First-principles data

MoNi$_3$Cu$_4$O$_8$ in R$\bar{3}$m, #166 by r2SCAN (remark: the magnetic order is undecided) => magnetic moment per atom 0.4 μB/atom
Ru$_4$Ag$_3$Te$_9$Br in P2$_1$, #4 by r2SCAN+rVV10 => magnetic moment per atom 0.0 μB/atom
CaC2-type LaC$_2$ by r2SCAN => magnetic moment per atom 0.0 μB/atom
In$_4$Cu$_2$Se$_7$ in C2, #5 by r2SCAN+rVV10 => magnetic moment per atom 0.0 μB/atom
MoInS$_2$ in R$\bar{3}$m, #166 by r2SCAN+rVV10 => magnetic moment per atom 0.0 μB/atom
CrNi$_6$O$_8$ in Cmmm, #65 by r2SCAN+U+rVV10 => magnetic moment per atom 0.3 μB/atom
O$_2$SbF$_6$ in C2/m, #12 by r2SCAN+rVV10 (remark: the magnetic order is undecided) => magnetic moment per atom 0.1 μB/atom
Sn$_3$La in Cmcm, #63 by r2SCAN => magnetic moment per atom 0.0 μB/atom
Ta$_5$Se$_8$ in P6$_3$/mmc, #194 by r2SCAN+rVV10 => magnetic moment per atom 0.1 μB/atom
Nb$_4$Ba$_5$O$_{15}$ in P$\bar{3}$m1, #164 by r2SCAN => magnetic moment per atom 0.0 μB/atom
V$_4$Nb$_2$O$_9$ in Pbcn, #60 by r2SCAN+U => magnetic moment per atom 0.0 μB/atom
Zn$_3$CuPd$_5$ in I4mm, #107 by r2SCAN => magnetic moment per atom 0.0 μB/atom
K$_5$CuO$_4$ in Cc, #9 by r2SCAN+U => magnetic moment per atom 0.0 μB/atom
Rh$_3$Ni$_2$O$_8$ in R$\bar{3}$m, #166 by r2SCAN+U => magnetic moment per atom 0.2 μB/atom
B82-AlZr$_2$ by PBEsol => magnetic moment per atom 0.0 μB/atom
HgBe$_2$P$_2$ in P$\bar{3}$m1, #164 by r2SCAN+rVV10 => magnetic moment per atom 0.0 μB/atom
SnRuSc$_2$ in F$\bar{4}$3m, #216 by r2SCAN => magnetic moment per atom 0.0 μB/atom
Re$_2$TaB in Cmcm, #63 by PBEsol => magnetic moment per atom 0.0 μB/atom
InCd in R$\bar{3}$m, #166 by r2SCAN+rVV10 => magnetic moment per atom 0.0 μB/atom
Lu$_3$Ca$_2$N$_4$ in C2/m, #12 by r2SCAN (remark: the magnetic order is undecided) => magnetic moment per atom 0.1 μB/atom
IrVO4 in C2/m by r2SCAN+U => magnetic moment per atom 0.0 μB/atom
Ti$_3$Ge in I$\bar{4}$, #82 by r2SCAN (remark: the magnetic order is undecided) => magnetic moment per atom 0.0 μB/atom
V$_3$N in P6$_3$22, #182 by r2SCAN (remark: the magnetic order is undecided) => magnetic moment per atom 0.1 μB/atom
ZnCd$_2$HgSb$_4$ in P2$_1$, #4 by r2SCAN => magnetic moment per atom 0.0 μB/atom
RhSCl in P$\bar{3}$m1, #164 by vdW-DF-cx => magnetic moment per atom 0.0 μB/atom
Sn3As2Se in Immm by r2SCAN => magnetic moment per atom 0.0 μB/atom
SnCsON in Pbca, #61 by r2SCAN => magnetic moment per atom 0.0 μB/atom
Sc4In2O9 in P-3c1 by HSE06 => magnetic moment per atom 0.0 μB/atom
Mo$_3$Ga$_4$Mn$_2$BeZnO$_{16}$ in P3m1, #156 by HSE06 (remark: the magnetic order is undecided) => magnetic moment per atom 0.0 μB/atom
Sc3HfN4 in P63/mmc by r2SCAN => magnetic moment per atom 0.0 μB/atom
ordered Ta$_{0.5}$Nb$_{0.5}$C in P6$_3$/mmc, #194 by r2SCAN => magnetic moment per atom 0.0 μB/atom
Nd2Zn5Ge3 in P4mm by r2SCAN (remark: 4f moments left out) => magnetic moment per atom 0.0 μB/atom